## Cu(111) on a graphite-structured C(0001) substrate
r2SCAN+rVV10 results
interface spacing: 3.50 Å